Formula, Space group, System, Theory, Remark, Result
trigonal Fe2Ga2S5, "P-3m1, #164", -, r2SCAN+rVV10, -, formation energy from the elements -0.65 eV atom⁻¹
orthorhombic MnCo2Sn3, "Cmmm, #65", -, r²SCAN, -, B_0 99 GPa
Ra2P2S6, R-3m, (10-11) surface, r2SCAN+rVV10, perhaps lowered by a distortion, surface formation energy 0.31 J/m²
Ac2SbN, P4/nmm, -, r2SCAN+rVV10, -, formation energy from the elements -1.49 eV atom⁻¹